Computed values

Within transition-state theory on rev-vdW-DF2//r2SCAN+rVV10, the reaction Si2H6(g) → SiH3* + SiH3* (dissociative adsorption) at the two atoms of one dimer (bare Si and bare Si) on otherwise hydrogen-terminated silicon (001)-(2×1) with one arsenic atom just below the adsorption site (2.36 nm² cell) (remark: r2SCAN+rVV10 missed its lab check on barriers; a lower path may exist) is found to have a log10 of the rate of crossing the barrier in s⁻¹ (from the gas at 1 Torr, per free site, 400 °C) of -3.7, a log10 of the rate of crossing the barrier in s⁻¹ (from the gas at 1 Torr, per free site, 600 °C) of -2.2, a log10 of the rate of crossing the barrier in s⁻¹ (from the gas at 1 Torr, per free site, 800 °C) of -1.2, a log10 of the rate of crossing the barrier in s⁻¹ (from the gas at 1 Torr, per free site, 1000 °C) of -0.5, a log10 of the rate constant of crossing the barrier in s⁻¹ (from the adsorbed state, 400 °C) of 3.9 and a log10 of the rate constant of crossing the barrier in s⁻¹ (from the adsorbed state, 600 °C) of 5.9.